{"formula": "strontium monogermanide", "case": "(001)-cut slab, around 10 angstroms thick, outermost strontium swapped out for calcium", "xc": "hybrid DFT (HSE06)", "remark": "doubtful: this k-mesh is coarse for a metal", "work function [eV]": 3.58}
{"formula": "MoWTa3", "sg": "C2/m, No. 12", "case": "(110) face, film thickness 8.6 Å", "xc": "DFT (r2SCAN)", "surface energy [J/m2]": 3.23}
{"formula": "In5Sn", "sg": "R32", "case": "(10-10) surface, 9.9 Å film", "xc": "DFT (r2SCAN)", "remark": "doubtful: it includes the strain energy of another functional's geometry", "surface energy [J/m2]": 0.27}
{"formula": "Fe3Pt", "sg": "I4/mmm", "case": "(100) surface, 9.1 Å film", "xc": "DFT-PBEsol", "work function [eV]": 4.68}
{"formula": "Pt3Mg2Si", "sg": "R-3m, No. 166", "xc": "v2-sregTM", "density of states within about 0.4 eV of the Fermi level [states/eV per atom]": 0.262}
{"formula": "InPt4P", "sg": "P4/mmm, No. 123", "case": "neutral Pt vacancy, simulation box of 24 atoms", "xc": "DFT (r2SCAN)", "density of states within about 0.4 eV of the Fermi level [states/eV per atom]": 0.325}
{"formula": "CaBaSi", "sg": "Pnma, No. 62", "case": "(010) face, film thickness 7.5 Å", "xc": "r2SCAN+D3(BJ)-ATM", "theoretical band gap [eV]": 0.32}
{"formula": "Bi4As2S3", "sg": "P-3m1", "xc": "SCAN", "theoretical widest gap near the Fermi level [eV]": 0.625, "theoretical gap between filled and empty levels [eV]": 0.625}